Calculated properties

compound  space group  case  method  remark  result
interstitial O atom near the interface of an Al2O3 layer on Ge(001)  -  0.1 Å into the amorphous Al2O3 from interface 2, the lower (001) face of Ge against Al2O3, bonded to 1 Al + 2 Ge at charge 0, bonded to 2 Ge at charge -2  DFT-r2SCAN  one site in one model; includes a wider rearrangement of the stack; its rebonding leaves an atom further out short of a bond; the defect moves or rebonds away from this site; not converged with the cell's size; the same calculation in HSE06 missed its lab check  U_eff (q = -1) -1.22 eV
gas-phase oxidative addition Rh(acac)(cod) + CH4 → RhH(acac)(CH3)(cod)  -  acac: acetylacetonate, cod: 1,5-cyclooctadiene  ωB97M-V//ωB97X-D3(BJ)  -  Eckart-barrier tunneling enhancement factor at the highest saddle point at 100 °C 1.8; Eckart-barrier tunneling enhancement factor at the highest saddle point at 200 °C 1.4; Eckart-barrier tunneling enhancement factor at the highest saddle point at 300 °C 1.3; Eckart-barrier tunneling enhancement factor at the highest saddle point at 400 °C 1.2
CF3CHO(a) → CF3CO(a) + H(a) on the Ir(111) surface with a preadsorbed nitrogen density of 3.9 atoms/nm²  -  1.03 nm² surface supercell  harmonic transition-state theory on r²SCAN+rVV10//rev-vdW-DF2  the same calculation in rev-vdW-DF2 missed its lab check on clean surfaces' barriers  base-10 logarithm of the forward reaction rate constant in s⁻¹ at 200 °C 12.4; base-10 logarithm of the forward reaction rate constant in s⁻¹ at 300 °C 12.4; base-10 logarithm of the forward reaction rate constant in s⁻¹ at 400 °C 12.5; log10 kb (s⁻¹ per site, unit coverages) at 300 °C 6.6
zinc blende ZnS  F-43m  scandium at the zinc position, using elemental reference phases for the atomic chemical potentials  rev-vdW-DF2 with HSE06 band edges  not checked against measurements  midgap formation energy -1.65 eV; stable charge state q at midgap EF 1 e
SiH3 adsorbed on Ni/Si-terminated NiSi(111) precovered with 6.9 Cl per nm²  -  1.16 nm² cell  rev-vdW-DF2  -  shortest bond between an Si atom of the adsorbate and an Si atom of the surface 2.33 Å; nearest surface Ni distance from adsorbate Si 2.41 Å; nearest surface Ni distance from adsorbate H 1.63 Å; max. Si-H bond length (adsorbate) 1.60 Å
amorphous ternary oxide containing indium and gallium in a mole ratio of 2 to 1  -  O atom (bonded to 1 In and 2 Ga; 3.65 Å from the defect) at an O vacancy holding one H (charge -1; as H on metal; the missing O was bonded to 1 In and 2 Ga; nearest metals Ga at 1.8 Å, Ga at 2.0 Å, In at 2.4 Å, Ga at 2.8 Å and In at 3.1 Å)  DFT-r2SCAN  not checked against measurements; a learned potential made the glass; it may ionize in a larger cell; metals trap two of the electrons, and in HSE06 such forms are almost never as stable as charge +1; without the cell's charged background, about 0.2 eV higher per unit of positive charge; with the core hole its sign may differ  initial-state chemical shift of the O 1s binding energy from its mean in the defect-free film 0.04 eV; defect-induced initial-state shift in the O 1s binding energy of the same atom 0.04 eV
otherwise unpassivated GaP(110) surface  -  reaction PHC(CH3)3* → PH* + H* + CH2C(CH3)2(g) (β-hydride elimination; the group's β H atom goes to a surface P atom that is bonded to its site) at two bonded surface atoms (Ga-PHC(CH3)3 and P-H), surface cell area 1.25 nm²  RPBE//r²SCAN+rVV10  not checked against measurements  overall reaction energy, products separated 1.02 eV; E_rxn, adsorbed final state, no desorption 1.28 eV; desorption energy of the gaseous product -0.26 eV
C dangling bond (backed by three Si, a C adatom over a second-layer C) near the interface of SiO2 on the polar faces of 4H-SiC (model 2)  -  0.5 Å into the amorphous SiO2 from interface 1, the Si face, (0001), of 4H-SiC against SiO2, total charge 0, reaction: C• + H2 → C-H + H  LC-ωPBE + transition-state theory with a kT/h prefactor  one path at one site in one model; the released atom ends up bonded, not free; the same calculation in HSE06 missed its lab check  log10(k_forward [s⁻¹]), ZPE included, at 125 °C 9.7; log10(k_forward [s⁻¹]), ZPE included, at 400 °C 11.2; log10 of the backward rate constant in s⁻¹, including ZPE correction, at 125 °C -26.7; log10 of the backward rate constant in s⁻¹, including ZPE correction, at 400 °C -10.3
(110)-oriented silicon in which every top surface atom carries one H atom  -  etch step (*Si)(*SiH)2SiH + F(g) → (*Si)(*SiH)2Si• + HF(g) (F• taking H), 1.25 nm² supercell  RPBE//r²SCAN+rVV10  r2SCAN+rVV10 missed its lab check on barriers; a lower path may exist; no saddle was found; semilocal DFT tends to lower or remove radicals' barriers  effective activation energy Ea,eff (largest rise from any state to any subsequent state, desorption included) 0.06 eV
bare InP (110) substrate  -  surface In atom (bonded to 3 P, and to Cl of the adsorbate; 0.3 Å below the adsorbate-free surface's top heavy atom) beside the adsorbed product of the step TiCl4 → TiCl3* + Cl*, at a coverage of 0.68/nm²  PBEsol ΔSCF on r²SCAN+rVV10 geometries  its lab check passed, but had no case like this; its calibration, in a metal, may not carry over; the product may have lower forms  In 3d5/2 core ionization energy (relative to the vacuum level of the surface with no adsorbate, calibrated using one experimental peak) 449.18 eV
Na-Ga codoped zincblende ZnO with 8.33% and 8.33% of the cations replaced, respectively  -  no applied stress, one SQS realization with cell contents Zn40Na4Ga4O48  r²SCAN+rVV10  -  average effective coordination number of Zn 3.9; average bond length of Zn 1.964 Å; average effective coordination number of Ga 3.9; average bond length of Ga 1.863 Å; average effective coordination number of Na 4.0; average bond length of Na 2.183 Å
reaction 23/2 NiAl(s) + Ni(iPr-amd)2(g) → 5/2 Ni5Al3(s) + 4 AlN(s) + 15/2 C(s) + 17/2 CH4(g)  -  iPr-amd: N,N'-diisopropylacetamidinate  optB88-vdW//rev-vdW-DF2  this method missed its lab check, putting depositions too far uphill  electronic energy of reaction -13.97 eV; ΔrG at 200 °C, pi = 1 bar for every gas -18.84 eV; ΔrG at 300 °C, pi = 1 bar for every gas -19.69 eV; ΔrG at 400 °C, pi = 1 bar for every gas -20.52 eV
thermal ALD of CuAl on Al/Cu-terminated η2-CuAl(001) (axes b < c < a) from [Cu(Me-amd)]2, then Al(C2H5)3  -  doses: 10 Pa for 2 s then 100 Pa for 10 s, with 5 s purges, Me-amd: N,N'-dimethylacetamidinate  a mean-field microkinetic model on r²SCAN+rVV10//rev-vdW-DF2 (worse than guessing on published processes)  this model missed its lab check; growth from the precursor alone may be false; the precursor already loosens a ligand as it lands; the model has no sink for the precursor's carbon, so any that stays limits growth; the cycles deposit an excess of the co-reactant's metal, off the film's composition, with solid AlN favoured; the amount may depend on the film's assumed reach; the co-reactant alone keeps depositing its own metal  net Al deposition per ALD cycle at 400 °C 770 atoms/nm²; net Cu deposition per ALD cycle at 400 °C 12 atoms/nm²
the aqueous cleavage of the Si-P bond of Si(OH)3-PH2 (a cluster model of phosphorus-doped silicon) by water  -  3 further explicit waters, in pure water, associative path  LC-ωPBE-D3(BJ)/SMD//B3LYP-D4  this method missed its lab check  Δ‡G at 25 °C (greatest increase from the reactants or any preceding local minimum) 95.8 kJ mol⁻¹; base-10 logarithm of the per-bond Eyring rate (s⁻¹) in neat water at 25 °C -4.0
layered h-ZnO (constrained flat) with 4.17 cat.% Na and charge-compensating oxygen vacancies (2.08% of O sites)  -  no applied stress, one SQS realization with cell contents Zn46Na2O47  DFT (LDA)  not checked against measurements  energy relative to the wurtzite-type (B4) structure 97.4 meV per formula unit
interstitial H in amorphous In-Ga-Zn oxide (In:Ga:Zn = 1:3:6)  -  154-atom sample no. 3  HSE06 + transition-state theory with r²SCAN prefactors  a learned potential made the glass; the activation energy is too high, to judge by measurements  log10 of the diffusion pre-exponential factor D0 in cm²/s, charge state +1, 100 to 400 °C -1.8
a-In–Ga–Zn–O with cation ratio In:Ga:Zn = 2:1:2  -  O atom (bonded to 2 In and 1 Zn; to 3 In and 1 Zn without the defect; 2.54 Å from the defect) at an O vacancy holding one H (charge +1; as H on metal; the missing O was bonded to 1 In and 3 Zn; nearest metals Zn at 1.9 Å, Zn at 2.3 Å, Zn at 2.5 Å, In at 2.8 Å and Zn at 3.8 Å)  LAK on r²SCAN geometries  such values missed their lab check; a learned potential made the glass  ¹⁷O QCC (C_Q) 4.67 MHz
wurtzite gallium nitride  P6_3mc  arsenic at the nitrogen position neighboring phosphorus at the nitrogen position, charge +1, spin 1/2, about C1 symmetry, nucleus: Ga with 3 N at 1.92 to 1.93 Å and 1 As at 2.29 Å, 2.29 Å from the atom with the most spin, the higher in isotropic coupling's size of 2 such  DD-PBE0 on HSE06 geometries  -  ⁶⁹Ga quadrupole coupling constant 13.5 MHz; integrated spin magnetization in the atom's Voronoi volume 0.002 electrons
4H-SiC  P63mc  S on C's site next to interstitial N, 4H polytype, charge 0, spin 1/2, on the hexagonal site of C, about C1 symmetry, nucleus: S with 1 N at 1.59 Å and 3 Si at 2.07 to 2.37 Å, part of the defect, 2.14 Å from the atom with the most spin  DFT-HSE06  this charge is never the stable one; the isotropic part lacks core polarization  isotropic ³³S hyperfine constant 34.5 MHz; uniaxial hyperfine constant (A∥ − a)/2 of sulfur-33 2.14 MHz
gas-phase silylation reaction NiCl2 + SiH2Cl2 → Ni(SiHCl2)Cl + HCl  -  -  ωB97X-D3(BJ) (ωB97X-V for some structures)  -  entropy of activation at 298 K and 1 bar (singlet pathway, from separated reactants) -149.6 J/(mol K); ΔZPVE from the separated reactants to the singlet TS -4.2 kJ mol⁻¹
wurtzite aluminum nitride  -  iridium at the aluminum position, spin state with total moment 1 μB for defect charge -3 and 0 μB for defect charge -4  DFT-r2SCAN  an unsure charge correction; one charge would lose its carrier to a band  ΔQ in the one-dimensional configuration coordinate diagram (-3/-4) 4.99 amu^½ Å; peak atomic displacement for the -3/-4 charge-state pair 0.31 Å
clean Rh(111)  -  ordered monolayer of the phosphonic acid C6H7O3P (R-PO(OH)2 → RPO3* + H2, R = phenyl), 4.6 molecules/nm², 2 per cell  rev-vdW-DF2  this kind of calculation missed its lab check; such tilts were far too large  tail tilt ⟨θ⟩ from the surface normal 1.5 °
hydroxylated (0001) slab of wurtzite ZnO (bridging OH: 5.6 nm⁻²)  -  O atom (in C3H10NOSn; bonded to H and Sn, and to Zn of the surface) of the adsorbed product of the step O-SnMe(NMe2)2* + H2O → O-SnMe(NMe2)(OH)* + HNMe2 (earlier: SnMe(NMe2)3 binds at O-H and loses NMe2 as HNMe2), at a coverage of 0.92/nm²  PBEsol ΔSCF on r²SCAN+rVV10 geometries  its lab check passed, but had no case like this; the slab has an unscreened polarization field; the slab's own field lowers the top's lines by roughly 0.2 eV against the substrate's; the product may have lower forms  O 1s core ionization energy (relative to the vacuum level of the surface with no adsorbate, calibrated using one experimental peak) 534.67 eV; O 1s binding energy shift relative to the substrate peak 1.14 eV
α-quartz silica  P3_221  sulfur at the oxygen position neighboring tin at the silicon position, charge +3, spin 1/2, about C1 symmetry, nucleus: O with 1 S at 1.55 Å and 1 Si at 1.75 Å, 1.55 Å from the atom with the most spin  r²SCAN on HSE06 geometries  -  ¹⁷O nuclear quadrupole coupling e²Qq/h -8.01 MHz; integrated spin magnetization in the atom's Voronoi volume 0.146 electrons
boron nitride (BN)  F-43m  magnesium at the boron position neighboring silicon at the boron position, charge +1, spin 1/2, about Cs symmetry, nucleus: N with 3 B at 1.53 to 1.54 Å and 1 Mg at 1.84 Å, with the most spin  r²SCAN on HSE06 geometries  in a test radical the isotropic part was over 25% off the all-electron value  isotropic part of the nitrogen-14 hyperfine tensor 28.5 MHz; dipolar hyperfine coupling T of ¹⁴N (A∥ = A_iso + 2T) 19.8 MHz
gas-phase ligand exchange between SiH3N(CH3)2 and TiCl4 to form SiH2ClN(CH3)2 and TiHCl3  -  -  transition-state theory with Eckart tunneling on r²SCAN-D4//ωB97X-D3(BJ)  not checked against measurements  log10 of the high-pressure-limit rate constant (cm³ molecule⁻¹ s⁻¹) at 100 °C -23.8; log10 of the high-pressure-limit rate constant (cm³ molecule⁻¹ s⁻¹) at 200 °C -22.2; log10 of the high-pressure-limit rate constant (cm³ molecule⁻¹ s⁻¹) at 300 °C -21.1; log10 of the high-pressure-limit rate constant (cm³ molecule⁻¹ s⁻¹) at 400 °C -20.3
bare W(100)  -  one impact of a neutral 25 eV He atom, incident along the normal, on a line that passes 1.81 Å from W at the top and 1.89 Å from W at the top, slab at 0 K  r²SCAN molecular dynamics  the total energy wasn't well conserved; one trajectory, not a mean  kinetic energy of the remaining atoms at the end of the simulation (539 fs) 3.78 eV; potential-energy increase ΔEp in the final frame, at 539 fs 6.36 eV; E_diss (damping into the surrounding solid, end of the 539 fs run) 8.14 eV
fluorinated monoclinic HfO2(-111) with 18.3 F per nm², after 2.3 exchanges per nm² of O for 2 F  -  one impact of a neutral 25 eV Ar atom, incident along the surface normal, on a trajectory passing 1.32 Å from the F atom 1.0 Å above the top and 0.56 Å from the Hf atom 0.5 Å below the top, substrate at 0 K, at the moment of maximum force on the projectile  r²SCAN molecular dynamics  the total energy wasn't well conserved; one trajectory, not a mean  kinetic energy E_kin of the bombarding particle 6.57 eV
heavily chlorine-doped ZnTe (F-43m, 1.1×10²¹ dopant atoms/cm³ on 6.25% of the tellurium sites)  -  periodically arranged neutral impurities, cell dimensions from r2SCAN+rVV10 for the undoped crystal, no spin-orbit interaction  LAK on r²SCAN geometries  the same calculation in HSE06 missed its lab check  optical band gap widening of the undoped host with the same number of electrons in the rigid-band model 0.635 eV; m*_opt (undoped host, rigid bands, same electron concentration) 0.290 m₀; bare plasma energy for the same number of electrons in the rigid bands of the undoped host 2.30 eV
second intermediate in the aqueous cleavage of the Si-O bond of SiF3-OAl(OH)3⁻ (a cluster model of a silicate of Al) by H3PO4  -  3 further explicit waters, etchant at 1 mol/L, associative path; at this point: adduct  B3LYP-D4/C-PCM  -  silicon–oxygen separation along the bond to the leaving group 1.709 Å
amorphous In-Ga-Zn oxide (In:Ga:Zn = 1:4:1)  -  O atom (bonded to 1 Ga and 2 Zn; 3.30 Å from the defect) at an O vacancy holding one H (charge +1; as H on metal; the missing O was bonded to 3 Ga and 1 Zn; nearest metals Ga at 1.8 Å, Ga at 2.0 Å, Ga at 2.4 Å, Zn at 2.6 Å and Ga at 3.6 Å)  DFT-r2SCAN  not checked against measurements; a learned potential made the glass; without the cell's charged background, about 0.2 eV higher per unit of positive charge; with the core hole its sign may differ  initial-state chemical shift of the O 1s binding energy from its mean in the defect-free film -0.81 eV; defect-induced initial-state shift in the O 1s binding energy of the same atom 0.03 eV
CaTiO3 perovskite, Ca site shared with 1 La and 1 K per 8 formula units  -  lowest arrangement found, stress-free, space group R3  DFT (LDA)  not checked against measurements  computed Eg 2.62 eV